First-principles data

1. Heusler TiCo2Al (Fm-3m): SOGGA (remark: without LO-TO splitting) highest phonon wavenumber at q = 0 (without LO–TO splitting) 360 cm-1
2. CdTiBr6 (R-3): SevenNet-l3i5 (machine-learned potential) formation energy -1.09 eV atom⁻¹
3. Cs2Na2SeTe (P4mm): r2SCAN atomic volume 37.1 Å3/atom
4. Cs2HOCl (P2_1/m): LDA electron effective mass 0.39 m0